{"formula": "tetragonal Ba2Nb5O9", "sg": "P4/mmm", "case": "tantalum at the niobium position (5-fold site), substituted fraction x = 1/10", "xc": "r2SCAN meta-GGA", "lattice constant a [Å]": 4.176, "lattice constant c [Å]": 12.24, "mean distance from the doped site to its 5 nearest neighbours [Å]": 2.085, "change in volume per atom [%]": -0.156}
{"formula": "orthorhombic Sr3VN3", "sg": "Cmcm", "xc": "r2SCAN meta-GGA", "lattice constant a [Å]": 8.889, "lattice constant b [Å]": 10.87, "lattice constant c [Å]": 5.413}
{"formula": "In3Ga5P2As6", "sg": "P1", "case": "Be substituting for Ga (site 1 of 5), 1 in 10", "xc": "r2SCAN meta-GGA", "lattice constant a [Å]": 4.015, "lattice constant b [Å]": 9.143, "lattice constant c [Å]": 10.79, "mean distance from the doped site to its 4 nearest neighbours [Å]": 2.318, "change in volume per atom [%]": -1.870}
{"formula": "NiB", "sg": "Cmcm", "case": "O substituting for B, 25% O", "xc": "r2SCAN meta-GGA", "lattice constant a [Å]": 3.369, "lattice constant b [Å]": 7.564, "lattice constant c [Å]": 2.722, "mean distance from the doped site to its 2 nearest neighbours [Å]": 1.427, "change in volume per atom [%]": 9.147}
{"formula": "rhombohedral Zr2VAl3", "sg": "R-3m", "case": "zinc at the aluminum position, substituted fraction x = 1/12", "xc": "r2SCAN meta-GGA", "lattice constant a [Å]": 5.295, "lattice constant c [Å]": 12.99, "mean distance from the doped site to its 6 nearest neighbours [Å]": 2.635, "change in volume per atom [%]": -0.521}
{"formula": "anti-rutile dititanium nitride", "case": "vanadium at the titanium position, 12.5% V doping", "xc": "r2SCAN meta-GGA", "lattice constant a [Å]": 4.904, "lattice constant c [Å]": 3.002, "mean distance from the doped site to its 3 nearest neighbours [Å]": 2.015, "change in volume per atom [%]": -1.950}
{"formula": "cotunnite hafnium oxide", "case": "copper at the hafnium position, 25% Cu doping", "xc": "r2SCAN meta-GGA", "lattice constant a [Å]": 5.830, "lattice constant b [Å]": 3.268, "lattice constant c [Å]": 6.257, "mean distance from the doped site to its 9 nearest neighbours [Å]": 2.316, "change in volume per atom [%]": -0.094}
{"formula": "tetragonal MgLa12In3", "sg": "P4/mmm", "xc": "r2SCAN meta-GGA", "lattice constant a [Å]": 5.099, "lattice constant c [Å]": 20.28}